DFT results

Within r2SCAN+rVV10, tricarbonyl(1,3-cyclohexadiene)ruthenium adsorbed on a full inhibitor layer of trimethoxy(propyl)silane (bound by Si(nPr)(OMe)3 → SiC6H15O3* + ½ H2; 1.9 per nm²), less one molecule per cell, on bare (0001) face of ruthenium (in-plane cell area 1.57 nm²) is found to have a d(C_ads–Ru_surf), shortest of 3.07 Å, a precursor Ru height above the top non-hydrogen atom of the undisturbed layer of -0.2 Å and a total Bader charge of the adsorbed molecule of -0.15 e.